Computed values

When one He atom in vitreous SnO2 (at one cell's bottleneck, in a ring of 4 Sn and 4 O atoms, centred 1.54 Å from the nearest atom of the undisturbed glass, closest contact He to O 1.95 Å) is calculated with PBE0-D3(BJ) on r²SCAN+rVV10 geometries (remark: not checked against measurements; a learned potential made the glass; bonds of the glass change), the percolation barrier for permeation through the glass, measured from the free gas is 1.43 eV and the migration energy Em (deepest site to the peak of the lowest-barrier path across the glass) is 1.18 eV.

When one Ne atom in amorphous GeSe2 (at one cell's bottleneck, centred 2.06 Å from the nearest atom of the undisturbed glass, closest contact Ne to Se 2.75 Å) is calculated with r²SCAN+rVV10 (remark: not checked against measurements; a learned potential made the glass; the top is approximate, as no saddle converged), the percolation barrier for permeation through the glass, measured from the free gas is 0.47 eV, the migration energy Em (deepest site to the peak of the lowest-barrier path across the glass) is 0.61 eV and the change in the permeation barrier due to zero-point motion is 0.02 eV.

We ran r²SCAN+rVV10 on one He atom in vitreous TiSi2O6 (at one cell's bottleneck, in a ring of 1 Ti, 7 Si and 8 O atoms, centred 1.73 Å from the nearest atom of the undisturbed glass, closest contact He to O 2.40 Å) (remark: not checked against measurements; a learned potential made the glass) and found that its percolation barrier for permeation through the glass, measured from the free gas is 0.22 eV, its migration energy Em (deepest site to the peak of the lowest-barrier path across the glass) is 0.26 eV and its change in the permeation barrier due to zero-point motion is 0.04 eV.

We ran r²SCAN+rVV10 on one Kr atom in amorphous Al2SiO5 (at one cell's bottleneck, in a ring of 5 Al, 1 Si and 6 O atoms, centred 1.09 Å from the nearest atom of the undisturbed glass, closest contact Kr to Al 2.42 Å) (remark: not checked against measurements; a learned potential made the glass; bonds of the glass change) and found that its percolation barrier for permeation through the glass, measured from the free gas is 5.31 eV and its change in the permeation barrier due to zero-point motion is 0.02 eV.

When one Ar atom in vitreous Y2Si2O7 (at one cell's bottleneck, in a ring of 3 Y, 2 Si and 5 O atoms, centred 1.37 Å from the nearest atom of the undisturbed glass, closest contact Ar to O 2.49 Å) is calculated with rev-vdW-DF2 on r²SCAN+rVV10 geometries (remark: not checked against measurements; a learned potential made the glass; bonds of the glass change), the percolation barrier for permeation through the glass, measured from the free gas is 3.90 eV and the migration energy Em (deepest site to the peak of the lowest-barrier path across the glass) is 3.07 eV.

We ran r²SCAN+rVV10 on one N2 molecule in vitreous Hf2Si2O5N2 (at one cell's bottleneck, in a ring of 4 Hf, 2 Si, 1 N and 5 O atoms, centred 1.08 Å from the nearest atom of the undisturbed glass, closest contact N to O 2.35 Å) (remark: not checked against measurements; a learned potential made the glass; bonds of the glass change; for the intact gas, which may also react with the glass; the barrier is only a lower bound for its path) and found that its percolation barrier for permeation through the glass, measured from the free gas is 3.72 eV, its migration energy Em (deepest site to the peak of the lowest-barrier path across the glass) is 4.29 eV and its change in the permeation barrier due to zero-point motion is 0.06 eV.

We ran rev-vdW-DF2 on r²SCAN+rVV10 geometries on one CO2 molecule in vitreous As2Se3 (at one cell's bottleneck, centred 1.62 Å from the nearest atom of the undisturbed glass, closest contact O to Se 3.04 Å) (remark: not checked against measurements; a learned potential made the glass) and found that its percolation barrier for permeation through the glass, measured from the free gas is 0.30 eV and its migration energy Em (deepest site to the peak of the lowest-barrier path across the glass) is 0.66 eV.

We ran PBE0-D3(BJ) on r²SCAN+rVV10 geometries on one NH3 molecule in vitreous GeO2 (at one cell's bottleneck, in a ring of 11 Ge and 11 O atoms, centred 2.21 Å from the nearest atom of the undisturbed glass, closest contact H to O 1.84 Å) (remark: not checked against measurements; a learned potential made the glass; a lower path may be missing) and found that its percolation barrier for permeation through the glass, measured from the free gas is 0.29 eV and its migration energy Em (deepest site to the peak of the lowest-barrier path across the glass) is 1.38 eV.

When one He atom in amorphous In2O3 (at one cell's bottleneck, in a ring of 3 In and 3 O atoms, centred 1.84 Å from the nearest atom of the undisturbed glass, closest contact He to O 1.99 Å) is calculated with r²SCAN on r²SCAN+rVV10 geometries (remark: not checked against measurements; a learned potential made the glass; bonds of the glass change), the percolation barrier for permeation through the glass, measured from the free gas is 1.95 eV and the migration energy Em (deepest site to the peak of the lowest-barrier path across the glass) is 1.43 eV.